According to PBEsol on HSE06 geometries, Ga on Al's site next to a vacancy of Al in θ-Al2O3 (C2/m) (charge -2, spin 1/2, on the Al site with 4 O at a mean 1.77 Å and the Al site with 4 O at a mean 1.77 Å, about C1 symmetry, nucleus: O with 4 Al at 1.80 to 2.04 Å, 2.6 Å from the atom with the most spin) has a ¹⁷O Fermi contact term of -4.89 MHz, an anisotropic ¹⁷O hyperfine coupling constant b (A∥ = a + 2b) of -7.48 MHz, an oxygen-17 quadrupole coupling constant (QCC) of -0.86 MHz and a Voronoi spin population of the atom of 0.043 electrons. According to DD-PBE0 on HSE06 geometries, the barium–tantalum complex (Ba$_\text{Hf}$–Ta$_\text{Hf}$) in monoclinic hafnium oxide (P2$_1$/c, monoclinic) (charge 0, spin 1/2, about C1 symmetry, nucleus: O with 3 Hf at 2.05 to 2.12 Å, 2.67 Å from the atom with the most spin) (remark: this charge is never the stable one) has a ¹⁷O Fermi contact term of -5.81 MHz, an anisotropic ¹⁷O hyperfine coupling constant b (A∥ = a + 2b) of -4.04 MHz, an oxygen-17 quadrupole coupling constant (QCC) of -0.67 MHz and a Voronoi spin population of the atom of 0.022 electrons. According to DD-PBE0 on HSE06 geometries, an osmium dopant on a zirconium site in monoclinic zirconia (charge +2, spin 1, about C1 symmetry, nucleus: O with 1 Os at 1.98 Å and 2 Zr at 2.13 Å, 1.98 Å from the atom with the most spin) has a ¹⁷O Fermi contact term of -4.22 MHz, an anisotropic ¹⁷O hyperfine coupling constant b (A∥ = a + 2b) of -3.82 MHz, an oxygen-17 quadrupole coupling constant (QCC) of -5.62 MHz and a Voronoi spin population of the atom of 0.054 electrons. According to DD-PBE0 on HSE06 geometries, the lanthanum–tungsten complex (La$_\text{Zr}$–W$_\text{Hf}$) in HZO (Pc, monoclinic) (polar orthorhombic phase, Hf and Zr in alternate (001) planes, charge 0, spin 1/2, about C1 symmetry, nucleus: O with 1 W at 1.98 Å, 2 Zr at 2.15 to 2.27 Å and 1 Hf at 2.38 Å, 1.98 Å from the atom with the most spin) has a ¹⁷O Fermi contact term of 1.36 MHz, an anisotropic ¹⁷O hyperfine coupling constant b (A∥ = a + 2b) of -4.60 MHz, an oxygen-17 quadrupole coupling constant (QCC) of -2.52 MHz and a Voronoi spin population of the atom of 0.028 electrons. At the HSE06 level, the carbon–potassium complex (C$_\text{O}$–K$_\text{i}$) in α-quartz silica (charge +1, spin 1, about C1 symmetry, nucleus: O with 2 Si at 1.61 to 1.62 Å, 2.77 Å from the atom with the most spin) shows a ¹⁷O Fermi contact term of -2.08 MHz, an anisotropic ¹⁷O hyperfine coupling constant b (A∥ = a + 2b) of -2.53 MHz, an oxygen-17 quadrupole coupling constant (QCC) of -5.20 MHz, an asymmetry parameter of the electric-field-gradient (EFG) tensor of 0.24, a Voronoi spin population of the atom of 0.033 electrons and an atomic s spin population ρ$_s$ (PAW sphere) of 0.001 electrons. At the r2SCAN on HSE06 geometries level, Al on Ge's site next to Si on Ge's site in rutile GeO2 (P42/mnm) (charge 0, spin 1/2, about Cs symmetry, nucleus: O with 3 Ge at 1.89 to 1.90 Å, 2.7 Å from the atom with the most spin, mean of 2 alike) (remark: in a test radical the isotropic part was over 25% off the all-electron value) shows a ¹⁷O Fermi contact term of -2.49 MHz and an anisotropic ¹⁷O hyperfine coupling constant b (A∥ = a + 2b) of -4.80 MHz. At the PBEsol on HSE06 geometries level, the iron–zinc complex (Fe$_\text{Ga}$–Zn$_\text{Ga}$) in beta-gallium oxide (C2/m, monoclinic) (charge -1, spin 5/2, on the Ga site with 4 O at a mean 1.84 Å and the Ga site with 6 O at a mean 2.00 Å, about C1 symmetry, nucleus: O with 2 Ga at 1.84 to 1.94 Å and 1 Fe at 1.97 Å, 1.97 Å from the atom with the most spin) shows a ¹⁷O Fermi contact term of -12.9 MHz, an anisotropic ¹⁷O hyperfine coupling constant b (A∥ = a + 2b) of -2.18 MHz, an oxygen-17 quadrupole coupling constant (QCC) of 3.99 MHz and a Voronoi spin population of the atom of 0.167 electrons. According to DD-PBE0 on HSE06 geometries, Os on Mg's site in MgO (Fm-3m) (charge +2, spin 1, about D4h symmetry, nucleus: O with 1 Os at 2.05 Å and 5 Mg at 2.14 to 2.21 Å, 2.05 Å from the atom with the most spin, mean of 4 alike) has a ¹⁷O Fermi contact term of -1.68 MHz, an anisotropic ¹⁷O hyperfine coupling constant b (A∥ = a + 2b) of -4.36 MHz, an oxygen-17 quadrupole coupling constant (QCC) of -4.58 MHz and a Voronoi spin population of the atom of 0.044 electrons. According to DD-PBE0 on HSE06 geometries, a nickel dopant on a lanthanum site in A-lanthanum oxide (charge -2, spin 1/2, about C1 symmetry, nucleus: O with 1 Ni at 1.94 Å and 3 La at 2.37 to 2.43 Å, 1.94 Å from the atom with the most spin, mean of 2 alike) has a ¹⁷O Fermi contact term of -3.78 MHz, an anisotropic ¹⁷O hyperfine coupling constant b (A∥ = a + 2b) of -2.74 MHz, an oxygen-17 quadrupole coupling constant (QCC) of -2.59 MHz and a Voronoi spin population of the atom of 0.005 electrons. At the PBEsol on HSE06 geometries level, the lanthanum–lanthanum complex (La$_\text{Zr}$–La$_\text{Zr}$) in zirconium silicate (I4$_1$/amd, tetragonal) (charge -1, spin 1/2, about Cs symmetry, nucleus: O with 1 Si at 1.60 Å, 1 Zr at 2.14 Å and 1 La at 2.53 Å, 2.44 Å from the atom with the most spin) shows a ¹⁷O Fermi contact term of -5.34 MHz, an anisotropic ¹⁷O hyperfine coupling constant b (A∥ = a + 2b) of -23.2 MHz, an oxygen-17 quadrupole coupling constant (QCC) of 3.16 MHz and a Voronoi spin population of the atom of 0.145 electrons. At the DD-PBE0 on HSE06 geometries level, a copper dopant on an yttrium site in bixbyite yttrium oxide (charge -1, spin 1/2, on the Y site with 6 O at a mean 2.28 Å, about C1 symmetry, nucleus: O with 1 Cu at 2.05 Å and 3 Y at 2.24 to 2.33 Å, 2.05 Å from the atom with the most spin) shows a ¹⁷O Fermi contact term of -19.3 MHz, an anisotropic ¹⁷O hyperfine coupling constant b (A∥ = a + 2b) of -7.54 MHz, an oxygen-17 quadrupole coupling constant (QCC) of -3.24 MHz and a Voronoi spin population of the atom of 0.039 electrons. According to DD-PBE0 on HSE06 geometries, the silver–vacancy complex (Ag$_\text{Zn}$–Va$_\text{Zn}$) in zincite (zinc oxide) (charge +1, spin 1, about C1 symmetry, nucleus: O with 3 Zn at 2.02 to 2.03 Å, 3.65 Å from the atom with the most spin) (remark: the ground state is unsure) has a ¹⁷O Fermi contact term of -24.5 MHz, an anisotropic ¹⁷O hyperfine coupling constant b (A∥ = a + 2b) of -60.9 MHz, an oxygen-17 quadrupole coupling constant (QCC) of -12.8 MHz and a Voronoi spin population of the atom of 0.829 electrons.